Task: estimate the r2SCAN result for LiNaSb2S4 (space group C2).
Answer: m_h at 7° to [100] 0.23 m_e, b-axis hole effective mass 0.30 m_e and m* of holes at 7° from the normal to (001) 0.74 m_e